BaLaBS$_{4}$ (space group C2/m); r²SCAN (remark: doubtful); direction-averaged hole mass m$_{h}$ (harmonic mean): 1.040 m_0